When Ge$_9$SnSi$_2$ in Cm, no. 8 is calculated with PBEsol, the energy of mixing from Ge3Si and Ge3Sn in the Cm structure is 8.625 meV/atom.